Calculated properties

We ran rev-vdW-DF2 on LaYRu$_2$Co$_2$B$_4$ (space group C222) (+0.75% uniaxial strain along [100]) and found that its electronic density of states near the Fermi level (within about 0.2 eV) is 0.282 states/eV per atom, its total energy per atom referenced to zero strain is 0.678 meV atom⁻¹ and its uniaxial stress (+ tensile, − compressive) is 2.205 GPa.
When Ge$_2$MnSe$_4$ (space group R$\bar{3}$m) is calculated with rVV10, the electronic density of states near the Fermi level (within about 0.2 eV) is 0.512 states/eV per atom, the arithmetic mean of the Voigt and Reuss shear moduli is 15.56 GPa, the polycrystalline Young's modulus (Hill) is 39.98 GPa, the elastic constant C$_{11}$ is 75.28 GPa, the elastic constant C$_{12}$ is 13.70 GPa and the elastic constant C$_{13}$ is 19.46 GPa.
We ran DFT-LDA on VWS3Se (space group P3m1) (lattice fixed to that of TaWS3Se) and found that its electronic density of states near the Fermi level (within about 0.2 eV) is 0.447 states/eV per atom, its electron spin polarization in an energy window around E$_F$ is -19.30 % and its largest single-site spin moment (m$_{max}$) is 0.462 Bohr magnetons.
We ran DFT-LDA on Pd2In3 (space group P-3m1) (-2.4% uniaxial strain along [0001]) and found that its electronic density of states near the Fermi level (within about 0.2 eV) is 0.309 states/eV per atom.
We ran r2SCAN+rVV10 on IrNi5 (space group Cmmm) (-1.5% biaxial strain in the (010) plane) and found that its electronic density of states near the Fermi level (within about 0.2 eV) is 1.120 states/eV per atom, its electron spin polarization in an energy window around E$_F$ is -67.55 % and its largest single-site spin moment (m$_{max}$) is 0.850 Bohr magnetons.
We ran PBEsol+D3(BJ)+SOC on Sr2Al3Zn (space group R-3m) and found that its electronic density of states near the Fermi level (within about 0.2 eV) is 0.568 states/eV per atom.
We ran vdW-DF2 on Zr3NiPdCuAl3 (space group P-6) and found that its electronic density of states near the Fermi level (within about 0.2 eV) is 0.685 states/eV per atom.
When Se (selenium) (space group C2/m) is calculated with DFT-LDA, the electronic density of states near the Fermi level (within about 0.2 eV) is 0.595 states/eV per atom and the mean Fermi velocity ⟨v$_F$⟩ is 6.101 10⁵ m/s.
We ran PBEsol+SOC on Sc2ZrZn6 (space group P6/mmm) and found that its electronic density of states near the Fermi level (within about 0.2 eV) is 0.770 states/eV per atom.
When Ba4ZnCd (space group Cmmm) (-4.5% biaxial strain in the (001) plane) is calculated with optB86b-vdW, the electronic density of states near the Fermi level (within about 0.2 eV) is 1.064 states/eV per atom.
When TaPd2 (space group Cmcm) (+0.8% biaxial strain in the (001) plane) is calculated with r2SCAN-L, the electronic density of states near the Fermi level (within about 0.2 eV) is 0.544 states/eV per atom.
When HfPt$_2$Ni (space group I4/mmm) is calculated with HISS, the electronic density of states near the Fermi level (within about 0.2 eV) is 0.275 states/eV per atom and the mean Fermi velocity ⟨v$_F$⟩ is 6.833 10⁵ m/s.
When BaSr3Co2Pd2N2 (space group Fmmm) is calculated with DFT (r2SCAN), the electronic density of states near the Fermi level (within about 0.2 eV) is 0.401 states/eV per atom.
We ran hybrid DFT (HSE06) on RuNi2Ag (space group R-3m) (on the lattice of CoNi2Ag) and found that its electronic density of states near the Fermi level (within about 0.2 eV) is 0.593 states/eV per atom and its mean Fermi velocity ⟨v$_F$⟩ is 5.400 10⁵ m/s.
When GeSiCSn (space group R3m) is calculated with DFT (r2SCAN), the electronic density of states near the Fermi level (within about 0.2 eV) is 0.025 states/eV per atom.
We ran hybrid DFT (HSE06) on Ta$_2$AlB (space group P6$_3$/mmc) and found that its electronic density of states near the Fermi level (within about 0.2 eV) is 0.209 states/eV per atom.
When Tl$_3$H$_2$F (space group I4/mmm) (on the lattice of K3H2F) is calculated with vdW-DF, the electronic density of states near the Fermi level (within about 0.2 eV) is 0.107 states/eV per atom.
We ran DFT (r2SCAN) on fluorite-type PtSn$_2$ (-1.2% biaxial strain in the (110) plane) and found that its electronic density of states near the Fermi level (within about 0.2 eV) is 0.313 states/eV per atom, its mean Fermi velocity ⟨v$_F$⟩ is 9.198 10⁵ m/s, its total energy per atom referenced to zero strain is 2.454 meV atom⁻¹ and its mean in-plane stress σ$_∥$ (positive = tensile) is -1.350 GPa.
When MgRh$_2$Ga (space group Fm$\bar{3}$m) is calculated with N12, the electronic density of states near the Fermi level (within about 0.2 eV) is 0.299 states/eV per atom and the mean Fermi velocity ⟨v$_F$⟩ is 7.508 10⁵ m/s.
When TiMoSi (space group P$\bar{6}$2m) is calculated with M11-L (remark: doubtful: the average over energy may be far from the value at the Fermi level itself, and can even change the other way), the electronic density of states near the Fermi level (within about 0.2 eV) is 0.841 states/eV per atom.
When WVSiN (space group Pmm2) is calculated with AM05, the electronic density of states near the Fermi level (within about 0.2 eV) is 0.560 states/eV per atom and the mean Fermi velocity ⟨v$_F$⟩ is 2.744 10⁵ m/s.
When AuBrCl (space group P21/m) is calculated with rVV10, the electronic density of states near the Fermi level (within about 0.2 eV) is 0.741 states/eV per atom, the arithmetic mean of the Voigt and Reuss shear moduli is 5.29 GPa, the polycrystalline Young's modulus (Hill) is 14.71 GPa and the Hill-averaged Poisson ratio is 0.390.
We ran hybrid DFT (HSE06) on Ba$_2$CuZn (space group R3m) (at 4.5 GPa) and found that its electronic density of states near the Fermi level (within about 0.2 eV) is 0.713 states/eV per atom and its mean Fermi velocity ⟨v$_F$⟩ is 3.731 10⁵ m/s.
When TaRu3 (space group P63/mmc) is calculated with DFT (PBEsol), the electronic density of states near the Fermi level (within about 0.2 eV) is 1.264 states/eV per atom.
We ran hybrid DFT (HSE06) on IrIn$_2$ (space group C2/m) and found that its electronic density of states near the Fermi level (within about 0.2 eV) is 0.316 states/eV per atom.
When YZn4Ag (space group F-43m) is calculated with hybrid DFT (HSE06), the electronic density of states near the Fermi level (within about 0.2 eV) is 0.457 states/eV per atom.
When LaAgSb (space group P6$_3$/mmc) is calculated with DFT (PBEsol), the electronic density of states near the Fermi level (within about 0.2 eV) is 0.767 states/eV per atom, the intraband plasma frequency ω$_p$ (isotropic average) is 2.982 eV, the basal-plane Drude plasma energy ħω_p is 2.677 eV, the ω$_p$ ∥ c is 3.513 eV, the direction-averaged ρλ is 19.48 10⁻¹⁶ Ω m² and the in-plane ρλ product is 27.52 10⁻¹⁶ Ω m².
We ran HSEsol on Ru2TbB2 (space group I4/mmm) and found that its electronic density of states near the Fermi level (within about 0.2 eV) is 0.245 states/eV per atom, its electron spin polarization in an energy window around E$_F$ is 9.74 % and its largest single-site spin moment (m$_{max}$) is 6.049 Bohr magnetons.
We ran revTPSS on Co3Ni (space group Pm-3m) (at 6 GPa) and found that its electronic density of states near the Fermi level (within about 0.2 eV) is 0.992 states/eV per atom, its electron spin polarization in an energy window around E$_F$ is -70.67 % and its largest single-site spin moment (m$_{max}$) is 1.668 Bohr magnetons.
We ran hybrid DFT (HSE06) on Au2CuSn (space group R3m) and found that its electronic density of states near the Fermi level (within about 0.2 eV) is 0.268 states/eV per atom and its mean Fermi velocity ⟨v$_F$⟩ is 12.10 10⁵ m/s.
When Ti4RhPd (space group P4/mmm) (-2% biaxial strain in the (001) plane) is calculated with DFT (PBEsol), the electronic density of states near the Fermi level (within about 0.2 eV) is 0.660 states/eV per atom, the total energy per atom referenced to zero strain is 6.801 meV atom⁻¹ and the mean in-plane stress σ$_∥$ (positive = tensile) is -3.334 GPa.
When SrTaN$_2$ (space group R$\bar{3}$m) is calculated with SG4, the electronic density of states near the Fermi level (within about 0.2 eV) is 0.338 states/eV per atom, the mean Fermi velocity ⟨v$_F$⟩ is 5.850 10⁵ m/s, the intraband plasma frequency ω$_p$ (isotropic average) is 5.247 eV, the basal-plane Drude plasma energy ħω_p is 5.605 eV, the ω$_p$ ∥ c is 4.444 eV and the direction-averaged ρλ is 11.83 10⁻¹⁶ Ω m².